Task: estimate the r²SCAN result for Ga7P3As3Sb (R3m) (uniaxial strain ε = +1.2% along [0001]).
Answer: lowest q = 0 optical phonon frequency ν_opt (minus sign if imaginary) 35.66 cm⁻¹

Task: estimate the PET-MAD-S 1.6 (machine-learned potential) result for Sc2TeS (R3m).
Answer: lowest q = 0 optical phonon frequency ν_opt (minus sign if imaginary) 143.6 cm⁻¹

Task: estimate the SevenNet-l3i5 (machine-learned potential) result for Ta5W (P-3m1) (at 8 GPa).
Answer: lowest q = 0 optical phonon frequency ν_opt (minus sign if imaginary) 86.58 cm⁻¹

Task: estimate the HSE result for LaFe2C2 (I4/mmm).
Answer: lowest q = 0 optical phonon frequency ν_opt (minus sign if imaginary) 104.4 cm⁻¹

Task: estimate the GFN1-xTB (tight binding) result for Ga2Al2As3Bi (Cmm2).
Answer: lowest q = 0 optical phonon frequency ν_opt (minus sign if imaginary) 30.95 cm⁻¹

Task: estimate the PET-OMat-S (machine-learned potential) result for AlPdHf4 (I422).
Answer: lowest q = 0 optical phonon frequency ν_opt (minus sign if imaginary) 64.31 cm⁻¹

Q: What does rev-vdW-DF2 give for CsCdTlCl6 (P312)?
A: The lowest q = 0 optical phonon frequency ν_opt (minus sign if imaginary) is 35.60 cm⁻¹.

Q: What does r²SCAN give for K2H6GeO6 (R-3) (on the lattice of K2H6PbO6)?
A: The lowest q = 0 optical phonon frequency ν_opt (minus sign if imaginary) is 93.41 cm⁻¹, the orientationally averaged electronic relative permittivity ε_r,∞ is 2.420, the directionally averaged long-wavelength refractive index is 1.556 and the n_e − n_o is 0.022.